Computed values

HSE run on cubic Ra₂SrMoO₆ (space group Fm3̄m) finished: calculated Eg = 3.47 eV
r²SCAN run on monoclinic K₂Be₂O₃ (space group P2₁/c) finished: mean atomic volume = 15.9 A^3/atom
r²SCAN run on rhombohedral RbTa(BO₃)₂ (space group R3̄m) finished: shear modulus μ = 42 GPa, Young's modulus = 105 GPa
r²SCAN run on triclinic Li₃FeN₂ (space group P1) finished: net spin moment = 0.00 μB per atom
r2SCAN+rVV10 run on trigonal TiSBr (space group P3m1) finished: E_hull (compound itself excluded from the hull) = 96 meV per atom, electronic DOS g(EF) = 0.42 per eV per atom
r²SCAN run on rhombohedral CaPb₂WO₆ (space group R3) finished: mass per unit volume = 8.45 g/cm3, E_hull (compound itself excluded from the hull) = 48 meV per atom, E_coh = 5.45 eV/atom
r²SCAN run on orthorhombic Sr₃PtPb (space group Pnma) finished: ΔHf = -0.75 eV/atom
r²SCAN run on HgSc2O4 (space group C2/m) finished: mass per unit volume = 5.93 g/cm3, E_coh = 5.71 eV/atom
r2SCAN+rVV10 run on BeTe (space group F-43m) finished: net spin moment = 0.00 μB per atom
r2SCAN+rVV10 run on TlCl2 (space group P4/nbm) finished: bulk modulus B = 20 GPa
r2SCAN+rVV10 run on Zr₂AlN MAX phase finished: mass per unit volume = 5.69 g/cm3, E_hull (compound itself excluded from the hull) = 55 meV per atom, E_coh = 6.36 eV/atom, electronic DOS g(EF) = 0.37 per eV per atom
r2SCAN+rVV10 run on Cs2Te5 (space group Cmcm) finished: mass per unit volume = 5.14 g/cm3, E_hull (compound itself excluded from the hull) = -16 meV per atom, E_coh = 2.70 eV/atom
r²SCAN run on rhombohedral Ba₂LaTaO₆ (space group R3̄) finished: mass per unit volume = 7.08 g/cm3, E_hull (compound itself excluded from the hull) = -31 meV per atom, E_coh = 6.68 eV/atom
r²SCAN run on cubic ZnNiCr₄S₈ (space group F4̄3m) finished: mass per unit volume = 3.99 g/cm3, E_hull (compound itself excluded from the hull) = -3 meV per atom, E_coh = 4.11 eV/atom
HSE run on monoclinic KRuS₂ (space group C2/c) finished: calculated Eg = 0.00 eV
HSE run on rhombohedral Ca₄TiSn₃O₁₂ (space group R3) finished: calculated smallest direct gap = 4.88 eV, mass per unit volume = 4.82 g/cm3, E_hull (compound itself excluded from the hull) = 24 meV per atom
r²SCAN run on orthorhombic SrAlF₅ (space group Pnma) finished: mass per unit volume = 3.41 g/cm3, E_coh = 5.41 eV/atom
r²SCAN run on ScB3C (space group Cmmm) finished: shear modulus μ = 122 GPa, Young's modulus = 294 GPa
HSE run on orthorhombic Cs₃GaPb₄ (space group Cmc2₁) finished: calculated smallest direct gap = 1.10 eV
rev-vdW-DF2 run on Zr2NBr2 (space group P-3m1) finished: net spin moment = 0.00 μB per atom
GGA-PBE run on tetragonal KMnCrF₆ (space group P4/nmm) finished: mass per unit volume = 3.22 g/cm3, E_hull (compound itself excluded from the hull) = -10 meV per atom, E_coh = 4.39 eV/atom; vs experiment: KMnCrF6 (tetragonal): density = 3.43 g/cm³ (pycnometry)
r²SCAN run on orthorhombic LiCaSi (space group Immm) finished: net spin moment = 0.14 μB per atom
r2SCAN+U run on orthorhombic CrF₂ (space group Immm) (remark: the magnetic order is undecided) finished: largest atomic magnetic moment = 3.13 Bohr magnetons, saturation magnetization = 0.00 T, energy of the lowest non-ferromagnetic order relative to the ferromagnetic state = 0.0 meV per magnetic atom; vs experiment: CrF2 (distorted rutile, P21/c): ordered moment = 3.96 μB (for Cr)
GGA-PBE run on monoclinic GeTa₂O₇ (space group C2) finished: mean atomic volume = 13.0 A^3/atom